Simulation summary

Na2ZrI6 (space group R-3), (0001) surface; HSE06, as a correction to r2SCAN+rVV10; HSE06 ionization potential: 6.69 eV; EA (HSE06, most stable surface): 4.16 eV
β-gallium(III) selenide (space group Cc); r2SCAN+rVV10; ρ: 5.07 g/cm³; signed distance to the hull of all other phases (positive above): -24 meV/atom; cohesive energy E_c: 3.51 eV per atom; vs expt.: Ga2Se3 (phase not stated): cohesive energy = 3.37 eV per atom (heats of formation)
MgO6Sn2Zn (space group R3); HSE; computed minimum direct band gap: 3.74 eV; computed band gap with SOC: 3.59 eV
Bi4CdSe7 (space group P-3m1), ISPIN = 1; r2SCAN+D4; ρ: 7.37 g/cm³
Ba2O5W (101) (space group Pnma); r²SCAN; surface energy γ: 0.5 J/m²
CdP4Si2Zn (space group I-4), Co in an interstitial position (Co_i); the study of a defect (r2SCAN, against HSE06's band edges); E_form (mid-gap Fermi level, growth conditions favoring the defect): 2.42 eV; interstitial formation energy at mid-gap (elemental reference): 1.72 eV
gray antimony (Sb), ISPIN = 1; r²SCAN; ρ: 6.40 g/cm³; cohesive energy E_c: 2.55 eV per atom; DOS at the Fermi level: 0.067 per eV per atom; vs expt.: Sb (R-3m): cohesive energy = 60.8 kcal/mol (298 K, heat of sublimation); Sb (grey, R-3m): density = 6.69 g/cm³
CrN4Sr3 (space group Pbca); HSE; computed band gap: 2.6 eV
AlCo3Mn2 (10-12) (space group P-3m1), slab: large; RPBE; energy of carbon adsorption with the revised Perdew–Burke–Ernzerhof (RPBE) functional: 1.07 eV; energy of oxygen adsorption with the revised Perdew–Burke–Ernzerhof (RPBE) functional: -1.04 eV; difference in energy of adsorption (C minus O) at the GGA-RPBE level: 2.104 eV
PdScZn (130) (space group Cmcm); r²SCAN; surface energy γ: 1.3 J/m²
Li2Mg2Si4O11 (space group P-1); HSE; computed band gap: 7.0 eV
HfSbSc (001) (space group P4/nmm); the study of adsorption in HSE06+D4 (starting from r2SCAN's structures); E_ads(H) from HSE06+D4: -0.13 eV